Simulation summary

Formula	System	Functional	Harmonic wavenumber [cm-1]	Harmonic wavenumber (64-site cell, one k-point) [cm-1]	Harmonic wavenumber (³⁰Si in place of ²⁸Si at a Si 1.75 Å from the defect's F) [cm-1]
Si	Fᵢ-Sb_{Si} pair, charge 0, C3v symmetry, local vibrational mode: the only one, mainly a stretch of Si-F	r²SCAN	529	535	525